1. N-on-O substitutional defect near the amorphous SiO2/amorphous InGaZnO4 heterointerface, 6.5 Å into the amorphous InGaZnO4 from interface 1: HISS (remark: one site in one model; the glass itself may hold the carrier; includes a wider rearrangement of the stack; an unsure charge correction; the same calculation in HSE06 missed its lab check) transition level above valence band of amorphous InGaZnO4 (+4/-1) 2.85 eV
2. N-decorated O vacancy near the interface of amorphous Al2O3 on amorphous InGaZnO4, 0.6 Å into the amorphous Al2O3 from interface 1: DFT-r2SCAN (remark: one site in one model; the passivant doesn't stay bonded at the defect; includes a wider rearrangement of the stack; an unsure charge correction; its depth differs with its charge; the same calculation in HSE06 missed its lab check) transition level above valence band of amorphous InGaZnO4 (+5/-1) 1.01 eV